{"formula": "the Σ9 (221) twin boundary in B20 CoSi", "xc": "LDA + Landauer transport", "remark": "the same calculation in r2SCAN missed its lab check on pure metals' clean boundaries; sensitive to the cell, as the crystal has few channels; its magnetic state is unsure", "specific resistance of one spin channel alone (spin up) [fΩ m²]": 50.8, "specific resistance of one spin channel alone (spin down) [fΩ m²]": 50.8}
{"formula": "Mn solute at the Σ9 (114)[1-10] STGB in fcc Ir", "case": "substitutional at Ir site, 3.19 solute atoms/nm²", "xc": "r²SCAN + Landauer transport", "remark": "this method missed its lab check on pure metals' clean boundaries; a lower structure may exist; what a magnetic solute adds depends strongly on the functional; may not be converged", "specific resistance of one spin channel alone (spin up) [fΩ m²]": 1.30, "specific resistance of one spin channel alone (spin down) [fΩ m²]": 1.33}
{"formula": "Co at the Σ19 (331)[1-10] symmetric tilt grain boundary in fcc Cu", "case": "substituting for Cu, 0.9 solute atoms per nm²", "xc": "LDA + Landauer transport", "remark": "the same calculation in r2SCAN missed its lab check on pure metals' clean boundaries; the solute hardly binds there; the solute's site lies off the boundary plane; what a magnetic solute adds depends strongly on the functional; may not be converged", "specific resistance of one spin channel alone (spin up) [fΩ m²]": 0.510, "specific resistance of one spin channel alone (spin down) [fΩ m²]": 0.765}
{"formula": "Co at the Σ3 (112)[1-10] symmetric tilt grain boundary in fcc Rh", "case": "substituting for Rh, 1.41 solute atoms per nm²", "xc": "r²SCAN + Landauer transport", "remark": "this method missed its lab check on pure metals' clean boundaries; what a magnetic solute adds depends strongly on the functional; may not be converged", "specific resistance of one spin channel alone (spin up) [fΩ m²]": 0.781, "specific resistance of one spin channel alone (spin down) [fΩ m²]": 0.812}